Within GGA-PBEsol, Ni-doped Σ3 (111)[11̄0] symmetric tilt grain boundary of fcc Cu (one segregated atom for every 0.66 nm² of boundary) (remark: only its sign in r2SCAN was checked against measurements) is found to have a Rice-Wang change in the work of separation per solute atom (negative if embrittling) (solute at its most stable site on either fracture surface) of 0.02 eV.
interstitial N at the coincidence interface of C54 TiSi2(001) with two sheets of graphene (one solute atom per 0.59 nm², matched at 1:4 surface cells, rotated by 0.1°, graphene strained by -2.8% and -3.4%, with a the shortest axis and c the longest) was studied in RPBE+D4 (remark: the same calculation in r2SCAN missed its lab check; an idealized interface, with no sites tried inside the graphene), where its Rice-Wang change in the work of separation per solute atom (negative if embrittling) (solute on the TiSi2 fracture surface) equals -0.48 eV.